DFT (r2SCAN) run on SbGa3N2AsP [Cm] finished: mean atomic volume = 17.5 Å³/atom